Simulation summary

r²SCAN+U+rVV10 predicts that Tl₅CoCl₈ in I4̄m2 has an energy above hull (E_hull) of 152 meV atom⁻¹, a mass per unit volume of 4.77 g/cm3 and an E_form (SOC) of -0.903 eV/atom.